First-principles data

[DD-r2SCAN] 4H-SiC, Tc replacing Si (TcSi), most stable configuration of each charge state (remark: not checked against measurements): charge-state +1 relaxation volume, Fermi level pinned to the valence band edge = 5.3 Å3, charge-state +1 relaxation volume, Fermi level pinned to the conduction band edge = 5.8 Å3, change in formation energy per unit tensile biaxial strain in the (001) plane for charge state +1 with the Fermi level at the valence band maximum = -196 meV/%, strain derivative of the defect formation energy under uniaxial tension along [100], charge state +1, Fermi level at the VBM = -78 meV/%